| compound | symmetry | system | functional | N(E) within ~0.2 eV of E$_F$ [states/eV per atom] | spin polarization around the Fermi energy [%] | largest single-site spin moment (m$_{max}$) [μ_B] |
|---|---|---|---|---|---|---|
| manganese arsenide | Pnma | (100) facet, 5.4 Å thick film | DFT-PBEsol | 0.698 | -9.74 | 2.992 |